DFT results

1. GaNiMg14 (Amm2): r2SCAN width of hyperbolic range 0.00 eV, mean interband ε2 from 800 to 2500 nm 74
2. Nb2Cr3Mn (R-3m): r2SCAN net moment 0.5 μB per atom
3. Nb3IrTe6 (P6_322): r2SCAN resistivity times mean free path along worst axis 92.0 ×10⁻¹⁶ Ω m²
4. ordered CaPt3As0.5P0.5 (Pmmn): r2SCAN mean interband ε2 from 800 to 2500 nm 38
5. Tl2PaSbO6 (Fm-3m): r2SCAN + SOC valence spin splitting 0.00 meV, valence spin splitting coefficient α 0.00 eV Å, conduction spin splitting 0.00 meV, conduction spin splitting coefficient α 0.00 eV Å
6. ZnBiAgF6 (P-31c): r2SCAN electrons per atom (filled shells, Ag 4d) 10, band centre from the valence band top (filled shells, Ag 4d) -0.60 eV, electrons per atom (filled shells, Bi 6s) 1.9, band centre from the valence band top (filled shells, Bi 6s) -8.42 eV, electrons per atom (filled shells, Bi 6p) 0.9, band centre from the valence band top (filled shells, Bi 6p) -5.13 eV
7. Al2W5V (P-4m2): r2SCAN permittivity at 633 nm (ε1) 7.1, permittivity at 633 nm (ε2) 29
8. NpLa3Cs4S8 (R-3m): r2SCAN+rVV10 sizes of spin moments (with spin-orbit coupling, Np) 3.53 μB, net spin moment (with spin-orbit coupling) 3.87 μB per formula unit